Calculated properties

r²SCAN+rVV10 predicts that trigonal platinum ditelluride (P$\bar{3}$m1, #164) has an ω$_{max}$ of 175 cm-1, a DOS-weighted average phonon frequency ω$_{av}$ of 123 cm-1, a Debye temperature from the mean phonon frequency of 235 K, a maximum phonon gap of 0 cm-1, a vibrational zero-point energy of 22.8 meV per atom and a specific heat c$_v$ at 298 K of 0.161 J g⁻¹ K⁻¹.
r²SCAN+U predicts that monoclinic U$_2$(C$_2$O$_4$)F$_6$·2H$_2$O (C2/c, #15) has an ω$_{max}$ of 3592 cm-1, a maximum longitudinal phonon frequency at the Gamma point of 3592 cm-1, a DOS-weighted average phonon frequency ω$_{av}$ of 671 cm-1, a Debye temperature from the mean phonon frequency of 1288 K, a maximum phonon gap of 1765 cm-1 and a vibrational zero-point energy of 124.9 meV per atom.
r²SCAN+rVV10 gives K2CuAs (Cmcm) an ω$_{max}$ of 292 cm-1, a maximum longitudinal phonon frequency at the Gamma point of 292 cm-1, a DOS-weighted average phonon frequency ω$_{av}$ of 120 cm-1, a Debye temperature from the mean phonon frequency of 231 K, a maximum phonon gap of 53 cm-1 and a vibrational zero-point energy of 22.4 meV per atom.
r²SCAN predicts that Ba4Ir6O19 (I23) (remark: may be too low, without LO-TO splitting) has an ω$_{max}$ of 704 cm-1.
r²SCAN+rVV10 predicts that tetragonal AlMnAg$_2$Se$_4$ (I$\bar{4}$, #82) has an ω$_{max}$ of 348 cm-1, a DOS-weighted average phonon frequency ω$_{av}$ of 150 cm-1, a Debye temperature from the mean phonon frequency of 288 K, a maximum phonon gap of 89 cm-1, a vibrational zero-point energy of 27.9 meV per atom and a specific heat c$_v$ at 298 K of 0.307 J g⁻¹ K⁻¹.
r²SCAN predicts that orthorhombic GaPtCuO$_4$ (Imma, #74) has an ω$_{max}$ of 609 cm-1, a DOS-weighted average phonon frequency ω$_{av}$ of 350 cm-1, a Debye temperature from the mean phonon frequency of 672 K, a maximum phonon gap of 0 cm-1, a vibrational zero-point energy of 65.1 meV per atom and a specific heat c$_v$ at 298 K of 0.342 J g⁻¹ K⁻¹.
r²SCAN+U gives tetragonal CrGeNbO$_6$ (P4$_2$nm, #102) an ω$_{max}$ of 838 cm-1, a DOS-weighted average phonon frequency ω$_{av}$ of 413 cm-1, a Debye temperature from the mean phonon frequency of 791 K, a maximum phonon gap of 8 cm-1, a vibrational zero-point energy of 76.7 meV per atom and a specific heat c$_v$ at 298 K of 0.512 J g⁻¹ K⁻¹.
r²SCAN+rVV10 predicts that orthorhombic C$_7$H$_5$CuN$_3$O$_2$ (Pnma, #62) has an ω$_{max}$ of 3209 cm-1, a DOS-weighted average phonon frequency ω$_{av}$ of 975 cm-1, a Debye temperature from the mean phonon frequency of 1870 K, a maximum phonon gap of 1018 cm-1, a vibrational zero-point energy of 181.3 meV per atom and a specific heat c$_v$ at 298 K of 0.865 J g⁻¹ K⁻¹.
r²SCAN+rVV10 gives tetragonal tungsten oxytetrabromide (I4, #79) an ω$_{max}$ of 953 cm-1, a maximum longitudinal phonon frequency at the Gamma point of 841 cm-1, a DOS-weighted average phonon frequency ω$_{av}$ of 188 cm-1, a Debye temperature from the mean phonon frequency of 361 K, a maximum phonon gap of 376 cm-1 and a vibrational zero-point energy of 35.0 meV per atom.
r²SCAN gives monoclinic Al$_2$GeO$_6$H$_2$ (C2/c, #15) an ω$_{max}$ of 3737 cm-1, a maximum longitudinal phonon frequency at the Gamma point of 3736 cm-1, a DOS-weighted average phonon frequency ω$_{av}$ of 688 cm-1, a Debye temperature from the mean phonon frequency of 1319 K, a maximum phonon gap of 2537 cm-1 and a vibrational zero-point energy of 127.9 meV per atom.
r²SCAN+rVV10 gives orthorhombic PtRb$_2$As$_2$ (Cmcm, #63) an ω$_{max}$ of 293 cm-1, a DOS-weighted average phonon frequency ω$_{av}$ of 106 cm-1, a Debye temperature from the mean phonon frequency of 204 K, a maximum phonon gap of 65 cm-1, a vibrational zero-point energy of 19.8 meV per atom and a specific heat c$_v$ at 298 K of 0.235 J g⁻¹ K⁻¹.
r²SCAN+U gives CdFe$_2$O$_4$ spinel ferrite an ω$_{max}$ of 664 cm-1, a DOS-weighted average phonon frequency ω$_{av}$ of 328 cm-1, a Debye temperature from the mean phonon frequency of 629 K, a maximum phonon gap of 24 cm-1, a vibrational zero-point energy of 61.0 meV per atom and a specific heat c$_v$ at 298 K of 0.482 J g⁻¹ K⁻¹.
r²SCAN predicts that monoclinic titanium pyroarsenate (C2/c, #15) has an ω$_{max}$ of 1020 cm-1, a maximum longitudinal phonon frequency at the Gamma point of 1013 cm-1, a DOS-weighted average phonon frequency ω$_{av}$ of 425 cm-1, a Debye temperature from the mean phonon frequency of 814 K, a maximum phonon gap of 139 cm-1 and a vibrational zero-point energy of 79.0 meV per atom.
r²SCAN predicts that CaBiSbO6 (P-31c) has an ω$_{max}$ of 660 cm-1, a maximum longitudinal phonon frequency at the Gamma point of 660 cm-1, a DOS-weighted average phonon frequency ω$_{av}$ of 357 cm-1, a Debye temperature from the mean phonon frequency of 685 K, a maximum phonon gap of 76 cm-1 and a vibrational zero-point energy of 66.4 meV per atom.
r²SCAN predicts that orthorhombic magnesium silicon phosphide (Pna2$_1$, #33) has an ω$_{max}$ of 532 cm-1, a maximum longitudinal phonon frequency at the Gamma point of 532 cm-1, a DOS-weighted average phonon frequency ω$_{av}$ of 295 cm-1, a Debye temperature from the mean phonon frequency of 566 K, a maximum phonon gap of 49 cm-1 and a vibrational zero-point energy of 54.8 meV per atom.
r²SCAN predicts that monoclinic CsTh$_2$P$_3$O$_{12}$ (C2/c, #15) has an ω$_{max}$ of 1181 cm-1 and a maximum longitudinal phonon frequency at the Gamma point of 1181 cm-1.
r²SCAN+U gives CoF₆Ir (No. 148) an ω$_{max}$ of 638 cm-1, a maximum longitudinal phonon frequency at the Gamma point of 633 cm-1, a DOS-weighted average phonon frequency ω$_{av}$ of 299 cm-1, a Debye temperature from the mean phonon frequency of 574 K, a maximum phonon gap of 111 cm-1 and a vibrational zero-point energy of 55.6 meV per atom.
r²SCAN+U predicts that YCrTeO6 (P-31c) has an ω$_{max}$ of 744 cm-1, a DOS-weighted average phonon frequency ω$_{av}$ of 399 cm-1, a Debye temperature from the mean phonon frequency of 765 K, a maximum phonon gap of 64 cm-1, a vibrational zero-point energy of 74.2 meV per atom and a specific heat c$_v$ at 298 K of 0.446 J g⁻¹ K⁻¹.
r²SCAN predicts that Mg(ClO4)2 (P21/c) has an ω$_{max}$ of 1290 cm-1, a maximum longitudinal phonon frequency at the Gamma point of 1290 cm-1, a DOS-weighted average phonon frequency ω$_{av}$ of 514 cm-1, a Debye temperature from the mean phonon frequency of 986 K, a maximum phonon gap of 314 cm-1 and a vibrational zero-point energy of 95.6 meV per atom.
r²SCAN+U gives MoO(SO4) (P-1) an ω$_{max}$ of 1269 cm-1, a maximum longitudinal phonon frequency at the Gamma point of 1256 cm-1, a DOS-weighted average phonon frequency ω$_{av}$ of 493 cm-1, a Debye temperature from the mean phonon frequency of 946 K, a maximum phonon gap of 233 cm-1 and a vibrational zero-point energy of 91.7 meV per atom.
r²SCAN+U gives cubic Mn$_3$Cr$_4$CmO$_{12}$ (Im$\bar{3}$, #204) an ω$_{max}$ of 688 cm-1, a maximum longitudinal phonon frequency at the Gamma point of 667 cm-1, a DOS-weighted average phonon frequency ω$_{av}$ of 386 cm-1, a Debye temperature from the mean phonon frequency of 740 K, a maximum phonon gap of 30 cm-1 and a vibrational zero-point energy of 71.7 meV per atom.
r²SCAN gives rankinite (tricalcium disilicate) an ω$_{max}$ of 1057 cm-1, a maximum longitudinal phonon frequency at the Gamma point of 1057 cm-1, a DOS-weighted average phonon frequency ω$_{av}$ of 429 cm-1, a Debye temperature from the mean phonon frequency of 822 K, a maximum phonon gap of 164 cm-1 and a vibrational zero-point energy of 79.7 meV per atom.
r²SCAN gives trigonal Zn$_2$Cu$_2$Ca$_3$P$_4$ (P$\bar{3}$m1, #164) (remark: may be too low, without LO-TO splitting) an ω$_{max}$ of 353 cm-1.
r²SCAN+U predicts that BiMnVO5 (P-1) has an ω$_{max}$ of 906 cm-1, a maximum longitudinal phonon frequency at the Gamma point of 906 cm-1, a DOS-weighted average phonon frequency ω$_{av}$ of 344 cm-1, a Debye temperature from the mean phonon frequency of 660 K, a maximum phonon gap of 145 cm-1 and a vibrational zero-point energy of 64.0 meV per atom.
r²SCAN gives monoclinic Ag$_2$SiS$_3$ (P2$_1$/c, #14) an ω$_{max}$ of 592 cm-1, a DOS-weighted average phonon frequency ω$_{av}$ of 211 cm-1, a Debye temperature from the mean phonon frequency of 404 K, a maximum phonon gap of 90 cm-1, a vibrational zero-point energy of 39.2 meV per atom and a specific heat c$_v$ at 298 K of 0.390 J g⁻¹ K⁻¹.
r²SCAN gives monoclinic Bi$_2$Sr$_2$O$_2$S$_3$ (C2/m, #12) an ω$_{max}$ of 597 cm-1, a maximum longitudinal phonon frequency at the Gamma point of 597 cm-1, a DOS-weighted average phonon frequency ω$_{av}$ of 192 cm-1, a Debye temperature from the mean phonon frequency of 369 K, a maximum phonon gap of 161 cm-1 and a vibrational zero-point energy of 35.8 meV per atom.
r²SCAN predicts that monoclinic CuSr$_2$F$_8$ (C2/m, #12) (remark: has imaginary modes; may be too low, without LO-TO splitting) has an ω$_{max}$ of 670 cm-1.
r²SCAN+rVV10 gives AgCuIn$_2$Te$_2$Se$_2$ (C2) (remark: may be too low, without LO-TO splitting) an ω$_{max}$ of 206 cm-1.
r²SCAN gives monoclinic NbTaO$_5$ (Cc, #9) an ω$_{max}$ of 1001 cm-1, a maximum longitudinal phonon frequency at the Gamma point of 1001 cm-1, a DOS-weighted average phonon frequency ω$_{av}$ of 374 cm-1, a Debye temperature from the mean phonon frequency of 718 K, a maximum phonon gap of 119 cm-1 and a vibrational zero-point energy of 69.6 meV per atom.
r²SCAN+rVV10 gives orthorhombic ordered ZrSe$_{1.5}$S$_{0.5}$ (Pmn2$_1$, #31) an ω$_{max}$ of 311 cm-1, a DOS-weighted average phonon frequency ω$_{av}$ of 165 cm-1, a Debye temperature from the mean phonon frequency of 317 K, a maximum phonon gap of 0 cm-1, a vibrational zero-point energy of 30.8 meV per atom and a specific heat c$_v$ at 298 K of 0.312 J g⁻¹ K⁻¹.
r²SCAN predicts that orthorhombic Zr$_2$Ca$_2$BaO$_7$ (Imm2, #44) has an ω$_{max}$ of 794 cm-1, a maximum longitudinal phonon frequency at the Gamma point of 794 cm-1, a DOS-weighted average phonon frequency ω$_{av}$ of 305 cm-1, a Debye temperature from the mean phonon frequency of 585 K, a maximum phonon gap of 67 cm-1 and a vibrational zero-point energy of 56.7 meV per atom.
r²SCAN gives rhombohedral TaSc$_6$O$_{12}$ (R$\bar{3}$, #148) (remark: may be too low, without LO-TO splitting) an ω$_{max}$ of 778 cm-1.